Calculated properties

orthorhombic Au1 Ca1 In1 [Pnma]
functional: r2SCAN+rVV10
B_0: 68 GPa

monoclinic Ag2 Cd1 S2 Se2 Sn1 [C2], O interstitial defect
functional: the study of a defect (r2SCAN+rVV10, against HSE06's band edges, with one trapped carrier's self-interaction removed)
E_form (mid-gap Fermi level, growth conditions favoring the defect): 1.87 eV
interstitial E_f at E_F = E_g/2 (elemental chemical potential): -0.44 eV

triclinic Si2 Te1 [P-1]
functional: r2SCAN+U+rVV10
total magnetic moment per atom: 0.00 μ_B/atom

B-type Sm2O3, (010) surface plane
functional: r2SCAN meta-GGA
remark: 4f levels left out
IE (semilocal DFT): 4.79 eV
electron affinity (semilocal DFT): 0.52 eV